Simulation summary

- KTlO (F-43m): r2SCAN+rVV10 bulk modulus 21 GPa